{"formula": "monoclinic ZnMgPd10", "sg": "C2/m", "xc": "MACE-MPA-0 (machine-learned potential)", "lowest optical phonon at the zone centre (negative if imaginary) [cm⁻¹]": 82.10}
{"formula": "monoclinic Cd2Pb4Se5S", "sg": "C2/m", "xc": "PBEsol", "remark": "doubtful: it relaxed to a cell whose proportions differ from the given one's by over 8%", "computed band gap [eV]": 0.13}
{"formula": "pyrite-type PtSb2", "case": "(001)-plane biaxial strain: -0.75%", "xc": "LAK", "remark": "doubtful: so small a gap may close between the k-points", "computed band gap [eV]": 0.06, "experimental value": "unstrained PtSb2 (Pa-3): band gap 0.1 eV"}
{"formula": "tetragonal Ag2TiHf", "sg": "P4mm", "xc": "r²SCAN", "lowest optical phonon at the zone centre (negative if imaginary) [cm⁻¹]": 119.7}
{"formula": "rhombohedral Ga2Mg3O6", "sg": "R3m", "case": "(0001)-plane biaxial strain: -1.6%", "xc": "r²SCAN", "volume [Å³/atom]": 10.8}
{"formula": "rhombohedral HfIn2MgO6", "sg": "R3", "case": "uniaxial strain ∥ [11-20]: -3%", "xc": "HSE06", "computed band gap [eV]": 4.25}
{"formula": "orthorhombic Ga2Se2Te", "sg": "Immm", "xc": "PBEsol", "remark": "doubtful", "density of states within about 0.2 eV of the Fermi level [states/eV per atom]": 0.393}
{"formula": "rhombohedral CsBrCl2", "sg": "R-3m", "xc": "PBEsol", "bulk modulus [GPa]": 12}
{"formula": "tetragonal RuHfZr", "sg": "I4mm", "xc": "LDA", "computed band gap [eV]": 0.00}
{"formula": "orthorhombic ZnHgSe2", "sg": "Pna21", "xc": "vdW-DF3-opt1", "energy of formation [eV/atom]": -0.39}
{"formula": "Cd3SeTe2", "sg": "P3m1", "xc": "r²SCAN", "lowest optical phonon at the zone centre (negative if imaginary) [cm⁻¹]": 26.37, "mean lattice thermal conductivity at 300 K [W/(m K)]": 4.529, "lattice thermal conductivity across the c axis at 300 K [W/(m K)]": 4.458, "lattice thermal conductivity along the c axis at 300 K [W/(m K)]": 4.671, "mean lattice thermal conductivity at 300 K with a single isotope of each element [W/(m K)]": 4.593}
{"formula": "trigonal Mo2W2ZrC5", "sg": "P3m1", "case": "using the TaW2Mo2C5 cell parameters", "xc": "r²SCAN", "computed band gap [eV]": 0.00}
{"formula": "monoclinic Ga2YSi2", "sg": "C2/m", "xc": "PBEsol", "remark": "doubtful", "volume [Å³/atom]": 18.5}
{"formula": "monoclinic Mg2SrCs2S4", "sg": "C2/m", "case": "+1.6% biaxial strain parallel to (001), zero out-of-plane strain", "xc": "r²SCAN", "lowest optical phonon at the zone centre (negative if imaginary) [cm⁻¹]": 35.81}
{"formula": "YIn2Te2S2", "sg": "Cm", "case": "on the lattice of ScIn2Te2S2", "xc": "HSE06", "density of states within about 0.2 eV of the Fermi level [states/eV per atom]": 0.263}
{"formula": "hexagonal Al3Ga2CuMg3", "sg": "P-62m", "xc": "SevenNet-0 (machine-learned potential)", "lowest optical phonon at the zone centre (negative if imaginary) [cm⁻¹]": 83.76}
{"formula": "monoclinic BeCd2MgTe4", "sg": "Pm", "xc": "r²SCAN", "hole mass (harmonic mean over directions) [m_e]": 0.365}
{"formula": "K3Ag2AuF6", "sg": "C2/m", "xc": "r2SCAN+D3(BJ)-ATM", "remark": "doubtful", "hole mass (harmonic mean over directions) [m_e]": 7.494}
{"formula": "tetragonal Ir2HfTi", "sg": "P4/mmm", "xc": "MS1", "density of states within about 0.2 eV of the Fermi level [states/eV per atom]": 0.585, "mean Fermi velocity [10⁵ m/s]": 3.958}
{"formula": "brannerite-type V2MnO6", "xc": "HSE06", "largest spin moment on one atom [μB]": 4.500}
{"formula": "tetragonal Zn2HgMgSe4", "sg": "I-42m", "xc": "SevenNet-0 (machine-learned potential)", "elastic constant C44 [GPa]": 24.28, "Poisson's ratio (Hill average)": 0.347, "longitudinal speed of sound in a polycrystal [km/s]": 3.683, "transverse speed of sound in a polycrystal [km/s]": 1.781, "elastic Debye temperature [K]": 200.6}
{"formula": "tetragonal ZnAgMg", "sg": "I4mm", "xc": "r²SCAN", "density [g/cm³]": 6.516, "mean distance to the nearest neighbour [Å]": 2.768, "lattice constant a [Å]": 3.336, "lattice constant c [Å]": 9.045, "mean distance from the Ag site to its 14 nearest neighbours [Å]": 2.980}
{"formula": "hexagonal Sc3Ca", "sg": "P-6m2", "xc": "PET-OMAD-S (machine-learned potential)", "lowest optical phonon at the zone centre (negative if imaginary) [cm⁻¹]": 65.72}
{"formula": "WAlSeS3", "sg": "Amm2", "xc": "HSE06", "energy of formation [eV/atom]": -0.50}